DFT results

r²SCAN+rVV10 run on AgCuIn2Bi2 [F222] finished: density of states within about 0.4 eV of the Fermi level = 0.359 states/eV per atom
DFT-r2SCAN run on Zr6AuSn2 [P31m] finished: density of states within about 0.4 eV of the Fermi level = 0.895 states/eV per atom
BEEF-vdW run on Sr2NiCuAs2 [P-6m2] (remark: doubtful) finished: density of states within about 0.4 eV of the Fermi level = 0.435 states/eV per atom
DFT-r2SCAN run on AgIn3Sn2S8 [R3m], bismuth incorporated on the tin sublattice (6-fold site), 1 in 4 finished: density of states within about 0.4 eV of the Fermi level = 0.065 states/eV per atom
MN15-L run on HfB2 [P-3m1], aluminum incorporated on the boron sublattice, 1 in 36 finished: density of states within about 0.4 eV of the Fermi level = 0.091 states/eV per atom
DFT-PBEsol run on TaMn4Ru [F-43m] finished: density of states within about 0.4 eV of the Fermi level = 1.206 states/eV per atom
DFT-HSE06 run on Ca2Zn2In [P4/mbm] finished: density of states within about 0.4 eV of the Fermi level = 0.469 states/eV per atom
DFT-PBEsol run on ScPt2Zn3 [P6/mmm], neutral zinc vacancy defect, 36-atom cell finished: density of states within about 0.4 eV of the Fermi level = 0.475 states/eV per atom
vdW-DF3-opt1 run on Rh3Cu [I4/mmm], neutral Cu-on-Rh antisite (site 1 of 2), 32-atom cell finished: density of states within about 0.4 eV of the Fermi level = 1.252 states/eV per atom
vdW-DF-cx run on Pt4Cu2Al9 [P-1], neutral aluminum vacancy defect (next to 6 Al and 5 Pt), 30-atom cell finished: density of states within about 0.4 eV of the Fermi level = 0.249 states/eV per atom
GAM run on VW2Ge3Si3 [I4mm], indium incorporated on the germanium sublattice (next to 1 Ge, 4 Si, 1 V and 4 W), 1 in 12 finished: density of states within about 0.4 eV of the Fermi level = 0.307 states/eV per atom
DFT-PBEsol run on Y3GeTe2 [C2/m], Sc substituting for Y (site 2 of 2), 1 in 18 finished: density of states within about 0.4 eV of the Fermi level = 0.326 states/eV per atom